Computed values

* FeCo<sub>2</sub>PtNi<sub>4</sub> (space group P4/mmm), Pd incorporated on the Pt sublattice (PdPt), substitution level 1/4: PBEsol+DMFT largest persistent d-electron local moment in the paramagnet 2.519 μB, largest instantaneous d-shell magnetic moment 2.756 μB
* Mg<sub>2</sub>FeGa<sub>3</sub> (space group P6<sub>3</sub>/mmc), (10-10) surface, thickness t = 13.5 Å: PBEsol (remark: doubtful) near-E<sub>F</sub> spin polarization -26.86 %